Formula; Symmetry; Case; Method; Remark; Formation energy [eV/atom]
Ti₂Si₂MoC₅; P3m1; ordered, space group P3m1, 12% unlike pairs; revTPSS; doubtful: it includes the strain energy of another functional's geometry; 0.00